DFT results

AM05 gives W2CdZnSe8 (space group P2, No. 3) (remark: doubtful: it includes the strain energy of another functional's geometry) a formation energy of -0.14 eV/atom.